adsorbate-free Ir(111), Br atom (bonded to H, and to Ir of the surface) of intact adsorbed HBr, at a coverage of 0.98/nm² by r2SCAN ΔSCF on r2SCAN+rVV10 geometries (remark: not checked against measurements; at best metastable, as a reacted form is lower) → BE(Br 3d5/2) + Φ(adsorbate-free surface) − BE(Br 3d5/2, Br bonded to H in HBr gas) -1.33 eV, initial-state contribution to the bromine 3d5/2 chemical shift from bromine bonded to hydrogen in HBr vapour, corrected by adding the adsorbate-free substrate's work function 2.11 eV, final-state contribution to the Br 3d5/2 core-level shift relative to Br bonded to H in gas-phase HBr, with the work function of the adsorbate-free surface added -3.44 eV
Si(100)-(2×1):H with H–Si–Si–H dimers, Br atom (bonded to Si of the surface; one of 2 alike) of reacted Br2 (split into 2 × Br (on Si)), at a coverage of 0.85/nm² by r2SCAN ΔSCF on r2SCAN+rVV10 geometries (remark: not checked against measurements; other products may be lower) → ΔBE(Br 3d5/2) vs. Br bonded to Br in Br2(g) -3.40 eV, initial-state component of the Br 3d5/2 binding-energy shift with respect to Br bonded to one other Br in the free Br2 molecule -1.29 eV, Br 3d5/2 binding-energy shift due to final-state effects (relative to Br bonded to Br in Br2 gas) -2.11 eV